We ran scalar-relativistic r²SCAN on an isolated pair of neutral As and Sn atoms (lowest electronic state found, spin-unrestricted) and found that its expectation value of S² (1.3 Å apart) is 0.76, its expectation value of S² (1.4 Å apart) is 0.76, its expectation value of S² (1.5 Å apart) is 0.76, its expectation value of S² (1.6 Å apart) is 0.76, its expectation value of S² (1.8 Å apart) is 0.76 and its expectation value of S² (2 Å apart) is 0.76.

We ran scalar-relativistic r²SCAN on an isolated pair of neutral V and Ir atoms (lowest electronic state found, spin-unrestricted) and found that its expectation value of S² (0.3 Å apart) is 6.02, its expectation value of S² (0.35 Å apart) is 2.01, its expectation value of S² (0.4 Å apart) is 0.00, its expectation value of S² (0.45 Å apart) is 2.00, its expectation value of S² (0.5 Å apart) is 6.01 and its expectation value of S² (0.6 Å apart) is 6.01.

We ran scalar-relativistic r²SCAN on an isolated pair of neutral Ca and Sr atoms (lowest electronic state found, spin-unrestricted) and found that its expectation value of S² (0.25 Å apart) is 2.03, its expectation value of S² (0.3 Å apart) is 2.17, its expectation value of S² (0.35 Å apart) is 2.02, its expectation value of S² (0.4 Å apart) is 0.00, its expectation value of S² (0.45 Å apart) is 0.00 and its expectation value of S² (0.5 Å apart) is 0.00.

We ran scalar-relativistic r²SCAN on an isolated pair of neutral S and Cs atoms (lowest electronic state found, spin-unrestricted) and found that its expectation value of S² (2 Å apart) is 0.76, its expectation value of S² (2.2 Å apart) is 0.76 and its expectation value of S² (2.4 Å apart) is 0.76.